Simulation summary

trigonal F6KLaPb (space group P3) / PBEsol / calculated band gap 5.07 eV
cubic FeGaRhZr (space group F-43m) / HSEsol / calculated band gap 0.80 eV
trigonal BaGe2Si2 (space group P-3m1) / HSE06 / calculated band gap 0.00 eV
orthorhombic Cu2VW (space group Cmmm), on the lattice of VWIr2 / rMS-RPBEl / calculated band gap 0.00 eV